DFT results

formula; symmetry; system; method; remark; result
nickel tantalate (NiTa₂O₆); No. 136; zinc incorporated on the tantalum sublattice (Zn_Ta), 1 out of 8; GAM; doubtful: the moment doesn't fit the electron count, so bands are partly filled on this k-mesh; calculated occupied-unoccupied gap 0.000 eV
InGaPSb; No. 8; -; DFT-LDA; -; calculated occupied-unoccupied gap 0.088 eV
Sn₂CN₂O; No. 56; germanium incorporated on the nitrogen sublattice (Ge_N), 1 out of 16; HSE06 hybrid DFT; -; "calculated occupied-unoccupied gap 0.670 eV; net μ_spin per cell 1 μB; largest on-site spin moment 0.229 μB"
CuInAl₄O₈; No. 216; neutral fluorine interstitial (Fᵢ), 28-atom supercell; HSE06 hybrid DFT; -; "calculated occupied-unoccupied gap 1.116 eV; net μ_spin per cell 1 μB; largest on-site spin moment 0.763 μB"
Hg₂Zn₂SeTe₃; No. 6; -; HSE06 hybrid DFT; -; calculated occupied-unoccupied gap 0.460 eV
AlPd₂₃Sn₈; No. 123; -; HSE06 hybrid DFT; -; calculated occupied-unoccupied gap 0.000 eV
Ti₂Pt₂InBi; No. 43; gold incorporated on the platinum sublattice (Au_Pt), 1 out of 8; HSE06 hybrid DFT; -; "calculated occupied-unoccupied gap 0.749 eV; net μ_spin per cell 1 μB; largest on-site spin moment 0.930 μB"
In₂NP; No. 156; carbon incorporated on the nitrogen sublattice (C_N) (site 2 of 4), 1 out of 12; HSE06 hybrid DFT; -; calculated occupied-unoccupied gap 0.000 eV
InGa₂N₂As; No. 156; neutral gallium vacancy (V_Ga) (next to 4 As), 48-atom supercell; rMS-RPBEl; -; calculated occupied-unoccupied gap 0.000 eV
strontium hafnate (SrHfO₃); No. 63; erbium incorporated on the strontium sublattice (Er_Sr) (8-fold site), doped with 25% erbium; r2SCAN meta-GGA; -; calculated occupied-unoccupied gap 0.000 eV
In4PAsSb2; P-4m2; Pb substituting for In (next to 2 P and 2 Sb), 1 in 16; HSE06 hybrid DFT; -; calculated occupied-unoccupied gap 0.000 eV
Ga₃Al₅N₄P₄; No. 6; mercury incorporated on the gallium sublattice (Hg_Ga) (next to 3 N and 1 P), 1 out of 6; HSE06 hybrid DFT; -; calculated occupied-unoccupied gap 0.000 eV